DFT results

HfV$_{2}$SSe$_{5}$ [No. 156], in the HfZr$_{2}$SSe$_{5}$ lattice
functional: HSE12
maximum local spin moment: 1.952 Bohr magnetons

MnAl$_{2}$SnO$_{6}$ [No. 146]
functional: GAM
maximum local spin moment: 4.563 Bohr magnetons

Tl$_{2}$Co$_{2}$Ga$_{2}$O$_{9}$ [No. 55]
functional: r²SCAN
maximum local spin moment: 0.060 Bohr magnetons

TiCo [No. 221], under uniaxial strain of -2.4% in the [111] direction
functional: BEEF-vdW
remark: doubtful
maximum local spin moment: 0.960 Bohr magnetons

Ba$_{2}$Ni$_{3}$Sb$_{2}$O$_{2}$ [No. 139]
functional: HSE06
remark: doubtful
maximum local spin moment: 0.896 Bohr magnetons

Rb$_{2}$TlTb$_{3}$S$_{6}$ [No. 12], at a pressure of 0.5 GPa
functional: PBEsol
maximum local spin moment: 5.861 Bohr magnetons

Sr$_{2}$MnNbO$_{6}$ [No. 225], starting from the Fm-3m structure
functional: HSE06
maximum local spin moment: 3.800 Bohr magnetons

Am$_{2}$O$_{2}$BrCl [No. 99]
functional: r²SCAN
maximum local spin moment: 6.016 Bohr magnetons

TaFeTe$_{2}$ [No. 156], moments aligned ↑↑↓
functional: rVV10
maximum local spin moment: 0.948 Bohr magnetons
total energy with respect to the ferromagnetically initialised state: -13.12 meV per Fe atom

CsVCl$_{3}$ [No. 194], biaxial ε$_{∥}$ = +1.5%, (0001) plane
functional: AM05+U+SOC
remark: doubtful
maximum local spin moment: 2.694 Bohr magnetons
experiment: unstrained CsVCl3 (CsNiCl3 type, P63/mmc): ordered moment = 1.9 μB (single crystal, for V, extrapolated to 0 K)

NaLi$_{2}$MoO$_{4}$ [No. 121]
functional: r²SCAN-L
maximum local spin moment: 0.726 Bohr magnetons
median of the energy distribution of optical transitions: 6.870 eV

Sr$_{3}$MnN$_{3}$ [No. 63]
functional: N12
maximum local spin moment: 1.503 Bohr magnetons

TiVO4 [Pmn21], on the lattice of VWO4
functional: HISS
maximum local spin moment: 0.882 Bohr magnetons

Cs$_{2}$ReF$_{6}$ [No. 164], biaxial ε$_{∥}$ = -0.75%, (0001) plane
functional: PBEsol
maximum local spin moment: 2.455 Bohr magnetons
elastic strain energy: 0.539 meV atom⁻¹
mean in-plane stress (negative in compression): -0.357 GPa

Sr$_{3}$LaRuZnO$_{8}$ [No. 38], biaxial ε$_{∥}$ = +1.6%, (100) plane
functional: TM
maximum local spin moment: 1.916 Bohr magnetons

Fe7TlN2 [P4/mmm]
functional: N12-SX
maximum local spin moment: 3.028 Bohr magnetons

V3PO7 [R3m], spins parallel
functional: PBE0
maximum local spin moment: 1.902 Bohr magnetons

HfZrVSe$_{6}$ [No. 156]
functional: HSE06
maximum local spin moment: 2.029 Bohr magnetons

MnHgI2 [C2/m]
functional: HSE06
maximum local spin moment: 4.500 Bohr magnetons

SrMnCl$_{4}$ [No. 10], parallel (FM) spin order
functional: WC
maximum local spin moment: 4.383 Bohr magnetons

CeAg3Sb2 [P-3m1, #164]
functional: r²SCAN
maximum local spin moment: 1.021 Bohr magnetons

Sc$_{3}$CoIn$_{2}$ [No. 123], at a pressure of 15 GPa
functional: PBEsol+SOC
remark: doubtful
maximum local spin moment: 0.472 Bohr magnetons

V$_{2}$MoTe$_{6}$ [No. 187]
functional: r²SCAN+rVV10
maximum local spin moment: 1.225 Bohr magnetons

Fe6PtPdNi2 [P4mm], -4.5% biaxial strain in the (001) plane
functional: HISS
maximum local spin moment: 3.302 Bohr magnetons